Si1 Ti2 Zr1 (P4_2/n) / r2SCAN / E_form: -0.54 eV per atom